crystal	case	theory	remark	ε(0/-2) − E_VBM, 4H-SiC [eV]
near-interfacial C-site Si in the SiO2/4H-SiC(11-20) system	0.3 Å into the 4H-SiC from interface 2, at a site bonded to 1 O + 3 Si	TASK	one site in one model; one charge is only metastable; includes a wider rearrangement of the stack; the same calculation in HSE06 missed its lab check	3.22